crystal & space group & method & result \\
\hline
Hf2Ni3Si & P6_3/mmc & r2SCAN meta-GGA & formation energy from the elements -0.7 eV per atom \\
OSeTh & P4/nmm & r²SCAN+D4 & magnetic moment per atom 0.0 μB/atom \\